According to GGA-PBEsol, hexagonal Ru2Ge [P6_3/mmc] (at 4.5 GPa) has a mean density of states in a window of roughly ±0.2 eV centred on EF of 1.353 states/eV per atom, a DOS spin polarization near EF of -31.27 % and a largest atomic spin magnetic moment of 0.569 μ_B.